Calculated properties

According to GGA-PBEsol, neutral Al on the Ca site (13-fold site) in Al₂Ga₄Ca₃ [C2/m] (calculated in a cell of 27 atoms) has a near-Fermi-level density of states (DOS, window half-width ≈ 0.4 eV) of 0.404 states/eV per atom. At the GGA-PBEsol level, B₄PAs₂Sb [R3m] shows a formation energy per atom of 0.05 eV/atom. According to r²SCAN, Hg replacing Cd in stannite-type copper cadmium tin sulfide (1-in-4 replacement) has a unit cell dimension a of 5.585 Å, a c-axis lattice parameter of 10.89 Å, a mean distance between the dopant and its 4 nearest neighbours of 2.568 Å and a relative change in volume per atom of 0.158 %. At the GGA-PBEsol level, Pb replacing Fe in Ir₃Fe [Pm3̄m] (1-in-8 replacement) (remark: doubtful: the cells may be in different spin or electronic states, so their differences needn't come from the stated change) shows a unit cell dimension a of 3.805 Å, a mean distance between the dopant and its 12 nearest neighbours of 2.785 Å and a relative change in volume per atom of 5.090 %. According to vdW-DF-cx, the (001) face of NiTiSc [Pnma] (thickness t = 14.7 Å) has a WF of 3.09 eV. According to HSE06, the (001) face of Mo₂WNb₃ [Imma] (thickness t = 6.8 Å) has a near-Fermi-level density of states (DOS, window half-width ≈ 0.2 eV) of 0.809 states/eV per atom. According to MACE-MPA-0 (machine-learned potential), Se replacing P (site 2 of 4) in AlIn₇P₄As₄ [Cm] (1-in-12 replacement) has a substitution energy E_sub of -0.35 eV. At the r2SCAN+D4 level, a neutral Bi interstitial in Bi₂SbSe₃ [P3̄m1] (supercell size: 36 atoms, reference: pure elements) shows a formation enthalpy of 2.03 eV. At the HSE06 level, Sn2Ge2STe3 [P-1] shows a calculated band gap of 0.43 eV. At the GGA-PBEsol level, Mg4ScSe5 [I4/mmm] shows a lowest zone-center optical phonon frequency (negative if imaginary) of 53.50 cm^-1. At the HSE06 level, GaYN₂ [P3m1] shows a calculated largest gap near EF of 2.020 eV and a calculated ε(lowest unoccupied) − ε(highest occupied) of 2.020 eV. At the HSE06 level, Se replacing Te (site 2 of 2) in Cd₂Mg₂STe₃ [C2] (1-in-12 replacement) shows a calculated largest gap near EF of 2.236 eV and a calculated ε(lowest unoccupied) − ε(highest occupied) of 2.236 eV.